DFT results

Crystal & Symmetry & System & Functional & Remark & Result \\
\hline
titanium & P6/mmm & +1.5% uniaxial strain along [0001] & r2SCAN & - & electronic density of states near the Fermi level (within about 0.2 eV) 0.852 states/eV per atom; average Fermi velocity 2.330 10⁵ m/s; strain energy 3.030 meV per atom; stress along the uniaxial loading direction (positive for tension) 3.627 GPa \\
WMoCoAl & F-43m & - & PBEsol & - & electronic density of states near the Fermi level (within about 0.2 eV) 0.343 states/eV per atom; average Fermi velocity 2.571 10⁵ m/s; Hill shear modulus 96.55 GPa; Hill Young's modulus E$_{H}$ 255.2 GPa; c$_{11}$ 367.6 GPa; c$_{12}$ 173.8 GPa \\
IrAgCuAl & F-43m & on the lattice of IrPdCuAl & SOGGA11 & - & electronic density of states near the Fermi level (within about 0.2 eV) 0.348 states/eV per atom; average Fermi velocity 7.596 10⁵ m/s \\
HfInIrMg & F-43m & - & r2SCAN & - & electronic density of states near the Fermi level (within about 0.2 eV) 0.398 states/eV per atom; average Fermi velocity 4.000 10⁵ m/s \\
AgBi$_{2}$In$_{2}$Pd & F222 & - & PBEsol & - & electronic density of states near the Fermi level (within about 0.2 eV) 0.416 states/eV per atom \\
Ti3Ir2Ga3 & P-62m & on the lattice of Ti3Co2Ga3 & HSEsol & - & electronic density of states near the Fermi level (within about 0.2 eV) 0.166 states/eV per atom \\
Au$_{7}$Cu & Fmmm & - & HSE06 & - & electronic density of states near the Fermi level (within about 0.2 eV) 0.234 states/eV per atom \\
WAl3 & P4/mmm & - & LDA & doubtful & electronic density of states near the Fermi level (within about 0.2 eV) 0.501 states/eV per atom; average Fermi velocity 5.800 10⁵ m/s \\